First-principles data

cubic magnesium selenide (100) on an orthorhombic silicon disulfide (010) substrate, lattice match 2 by r2SCAN+rVV10 -> separation work 0.385 J/m2, shortest interatomic distance across the interface 2.84 Å, interface dipole 0.698 eV
full-Heusler Co<sub>2</sub>FeAl(100) on a B1 magnesium oxide (100) substrate by r2SCAN+rVV10 -> shortest interatomic distance across the interface 2.01 Å, interface dipole 2.00 eV
K on AlSb(001) by r2SCAN with HSE06 band edges (remark: this method failed a lab check: a barrier's change between two contacts on one III–V crystal; this method failed a lab check: a barrier's change between two nitrides or other such compounds on Si or Ge) -> n-type Schottky barrier 0.742 eV, p-type Schottky barrier 0.830 eV
Ca<sub>2</sub>Sm<sub>2</sub>MgMn<sub>4</sub>As<sub>4</sub>O<sub>4</sub> in I4/mmm by r2SCAN meta-GGA -> mean atomic volume 17.1 Å³ per atom